1. BaCuSO in Pmmm, +1.5% strain applied along the [001] axis: DFT (r2SCAN) atomic volume 20.2 Å^3/atom
2. dicalcium plumbide in Pnma: PET-OMat-S (machine-learned potential) atomic volume 32.9 Å^3/atom
3. Au5Pt in P-62m: PET-OMat-S (machine-learned potential) ΔH_f 0.01 eV per atom
4. MgZnO2 in R3m: DFT (r2SCAN) lowest optical phonon frequency at Γ (imaginary shown as negative) 74.62 cm^-1, average electronic part of the relative permittivity 3.491, long-wavelength index of refraction (isotropic average) 1.868
5. Cu3Al2GaSe6 in C2: DFT-LDA hole effective mass (harmonic mean over directions) 0.324 mₑ
6. antiperovskite Ba3SnO in Pm-3m, -3% uniaxial strain along [001]: WC calculated energy gap 0.00 eV
7. SrPbCu2As2 in P-3m1: rMS-RPBEl DOS near E_F (about ±0.2 eV) 0.220 states/eV per atom
8. Cs2CrF5 in P4/mmm: DFT (r2SCAN) (remark: doubtful) electron band mass 1.48 mₑ